Simulation summary

| formula | space group | case | method | remark | result | measured |
|---|---|---|---|---|---|---|
| L12 Fe$_3$Ge | - | -0.8% biaxial strain in the (001) plane | LAK | - | magnetic moment per atom 2.00 Bohr magnetons per atom | unstrained Fe3Ge (cubic L1_2 (ε1), Pm-3m): saturation moment per atom = 1.65 μB (0 K) |
| orthorhombic Al$_3$P$_2$As | Pmm2, orthorhombic | - | PET-OMAD-S (machine-learned potential) | - | lowest zone-center optical phonon frequency (negative if imaginary) 70.65 cm-1; average lattice thermal conductivity at 300 K 34.02 W m⁻¹ K⁻¹; mean κ$_{lat}$ of the monoisotopic crystal at T = 300 K 34.02 W m⁻¹ K⁻¹ | - |
| orthorhombic TaW$_3$Mo$_2$ | Cmm2, orthorhombic | - | GGA-PBEsol | - | speed of sound (longitudinal, polycrystalline) 5.351 km/s; aggregate shear-wave velocity V$_S$ 2.834 km/s; θ$_D$^el 375.6 K | - |
| Rb2CdF4 | I4/mmm | - | HSEsol | - | calculated lowest direct band-gap energy E$_{dir}$ 6.815 eV | - |
| rhombohedral Cd$_2$YAsO$_6$ | R3, rhombohedral | - | MACE-MPA-0 (machine-learned potential) | - | stiffness matrix element C44 68.74 GPa; Poisson's ratio (Hill) 0.295; speed of sound (longitudinal, polycrystalline) 6.079 km/s; aggregate shear-wave velocity V$_S$ 3.278 km/s; θ$_D$^el 467.5 K | - |
| tetragonal Pt$_5$Au | P4/mmm, tetragonal | - | BEEF-vdW | - | lowest zone-center optical phonon frequency (negative if imaginary) 41.31 cm-1 | - |
| tetragonal AgCr$_2$BiBr$_8$ | I422, tetragonal | - | PBEsol+U | not the ground state; doubtful | hole effective mass m$_h$* harmonically averaged over directions 1.337 m_e | - |
| Ti2VAu | P4/mmm | - | r2SCAN meta-GGA | - | lattice parameter along the a axis 3.159 angstrom; c 6.335 angstrom; crystallographic density D$_x$ 9.026 g cm⁻³; nearest-neighbor distance averaged over all atoms 2.704 angstrom | - |
| tetragonal YFe$_2$Ga$_2$C | P4/mmm, tetragonal | +3% biaxial strain in the (001) plane, other dimensions held | HSE06 hybrid DFT | - | calculated E$_g$ 0.00 eV | - |
| hexagonal Co$_3$Si | P6$_3$/mmc, hexagonal | -2.4% uniaxial strain along [0001] | HSE06 hybrid DFT | - | average volume per atom 9.9 Å³ per atom | - |
| tetragonal SrO | P4/nmm, tetragonal | - | AFQMC | - | cohesion energy 4.897 eV atom⁻¹ | SrO (Fm-3m): cohesive energy = 1002 kJ/mol (heats of formation) |
| L12 Ni$_3$Co | - | +0.8% biaxial strain in the (001) plane | HSE06 hybrid DFT | doubtful: the cells may be in different spin or electronic states, so their differences needn't come from the stated change | magnetic moment per atom 1.20 Bohr magnetons per atom | unstrained Ni3Co (Fm-3m): saturation moment per atom = 0.9 μB (extrapolated to 0 K and infinite field, magnetic induction) |
| tetragonal TiS$_2$ | P4$_2$/mnm, tetragonal | at 2 GPa | DFT-LDA | - | calculated E$_g$ 0.00 eV | TiS2 (C6 (CdI2 type), P-3m1) at ambient pressure: optical gap = 0.7 eV (298 K, near-stoichiometric, slightly Ti-rich) |
| triclinic Ba$_3$Sc$_2$ZrS$_5$O$_4$ | P1, triclinic | - | r2SCAN meta-GGA | - | heat of formation -2.69 eV atom⁻¹ | - |
| monoclinic CdZn$_5$S$_4$Te$_2$ | Cm, monoclinic | - | DD-r2SCANH | - | calculated lowest direct band-gap energy E$_{dir}$ 2.203 eV | - |
| orthorhombic Hf$_2$TaIrO$_8$ | Cmm2, orthorhombic | - | r2SCAN meta-GGA | without LO-TO splitting | highest Γ-point phonon frequency 820 cm-1 | - |
| tetragonal Si$_3$GeSn$_2$ | I$\bar{4}$m2, tetragonal | +3% biaxial strain in the (001) plane, other dimensions held | PET-OMAD-S (machine-learned potential) | - | strain energy 18.39 meV per atom; mean in-plane normal stress in the tension-positive convention 3.690 GPa | - |
| tetragonal MgCdSi$_2$P$_4$ | I$\bar{4}$, tetragonal | - | PET-OMat-S+D3(BJ) (machine-learned potential) | - | average volume per atom 20.6 Å³ per atom | - |
| rhombohedral InGa$_3$As$_2$Sb$_2$ | R3m, rhombohedral | - | r2SCAN meta-GGA | - | average volume per atom 27.3 Å³ per atom | - |
| Zn3SnTe4 | I-42m | - | DFT-LDA | without LO-TO splitting | highest Γ-point phonon frequency 194 cm-1 | - |
| tetragonal Hf$_4$PtRh | P4/mmm, tetragonal | - | r2SCAN meta-GGA | - | ρ$_{0λ}$ along c 12.73 10⁻¹⁶ Ω m² | - |
| rhombohedral NaCaCdInBr$_6$ | R3, rhombohedral | - | GGA-PBEsol | without LO-TO splitting | highest Γ-point phonon frequency 190 cm-1 | - |
| tetragonal Sc$_3$CuAl$_2$ | P4/mmm, tetragonal | - | GGA-PBEsol | - | compression modulus 86 GPa | - |
| rhombohedral BaPdHgGa | R3m, rhombohedral | - | WC | - | heat of formation -0.63 eV atom⁻¹ | - |
| Hf4GaSnN2 | P-6m2 | - | r2SCAN meta-GGA | - | N(E) within ~0.2 eV of E$_F$ 0.378 states/eV per atom | - |
| rhombohedral SnGe$_9$ | R3m, rhombohedral | - | GGA-PBEsol | - | average volume per atom 24.0 Å³ per atom | - |
| Fr6Se2IBr | P-6m2 | - | r2SCAN meta-GGA | - | crystallographic density D$_x$ 4.761 g cm⁻³; nearest-neighbor distance averaged over all atoms 3.619 angstrom; lattice parameter along the a axis 8.698 angstrom; c 9.066 angstrom; mean distance d$_{avg}$ of the 6 nearest atoms from the Se site 3.436 angstrom | - |
| hexagonal YZn$_2$ | P$\bar{6}$2m, hexagonal | - | r2SCAN meta-GGA | - | bulk resistivity at room temperature 69.1 μΩ-cm | - |
| tetragonal CaWS$_4$ | I4$_1$/a, tetragonal | - | HSE06 hybrid DFT | - | average volume per atom 24.6 Å³ per atom | - |
| tetragonal MgZnSe$_2$ | I$\bar{4}$2d, tetragonal | - | PET-OMat-S (machine-learned potential) | - | compression modulus 50 GPa | - |
| cubic Sc$_2$ZnPd | Fm$\bar{3}$m, cubic | - | GGA-PBEsol | - | bulk resistivity at room temperature 24.9 μΩ-cm | - |
| Bi2Se3 | P21/m | - | GGA-PBEsol | without LO-TO splitting | highest Γ-point phonon frequency 174 cm-1 | Bi2Se3 (R-3m): highest zone-centre phonon = 180 cm⁻¹ (bulk A1g(2) mode, cooled in He-flow cryostat, Raman scattering) |